Computed values

[PBEsol (partly with r²SCAN force constants) + T-matrix] 4H-SiC (space group P63mc), Er on C's site, 4H polytype, quasi-cubic (k) C site, charge +2, 1 unpaired electron, Er relaxed off the site (remark: not checked against measurements; the defect's scattering is probably a little low; a weak resonance can come from the cell's size; leaves out scattering by the defect's spin or reorientation; from a small supercell, whose images affect the defect strongly): resonance frequency for phonon scattering = 1.9 THz
[transition-state theory on HSE06-D3(BJ)//r²SCAN+rVV10] amorphous Si3N4 with 4.3 NH2 and 4.3 NH per nm², reaction [C5H7O2]* + RuCpEt(CO)2 → [C5H7O2]Ru(C5H5)Et(CO)* + CO (RuCpEt(CO)2 = dicarbonyl(cyclopentadienyl)(ethyl)ruthenium) at a full inhibitor layer of acetylacetone (enol) (bound by Hacac + NH2* → C5H7O2* + NH3; 3.4 per nm²), less one molecule per cell,, 1.16 nm² cell, gas at 10 Pa (remark: not checked against measurements; an unconfirmed saddle; its edge-sharing tetrahedra may be unusually reactive; one patch of a glass that a learned potential made; the slab has a lower form; with estimated vibrations): log10 of the rate constant from the adsorbed state in s⁻¹ at 250 °C = -11.5
[rev-vdW-DF2//r²SCAN+rVV10] silicon (100)-(2×1) surface, dimer dangling bonds each saturated by one H, reaction Si-H* + ZrCp(NMe2)3 → Si-Zr(C5H5)(NMe2)2* + HNMe2 (ligand exchange on a hydrogen-ended surface), 1.18 nm² simulation cell (remark: not checked against measurements; a lower path may exist): activation barrier relative to the adsorbed state = 0.55 eV, ΔE_TS with reactants at infinite separation as reference = -0.10 eV, E_b,rev referenced to the adsorbed products = 0.44 eV, E_a,overall incl. desorption (largest energy increase from any state to a later one) = 0.55 eV
[ωB97M-V/SMD//B3LYP-D4] first transition state in the aqueous cleavage of the Si-O bond of Si(OH)F2-OSiH3 (a cluster model of SiO2) by water (helped by F⁻), 3 further explicit waters, etchant at 1 mol/L, associative path; at this point: Si-O forms and H transfer: Si–O(leaving group) Wiberg bond index = 0.72, q_IAO(central Si) = 1.99 e, leaving-oxygen IAO charge = -1.02 e, Wiberg bond order (WBO) of the forming silicon–oxygen bond = 0.25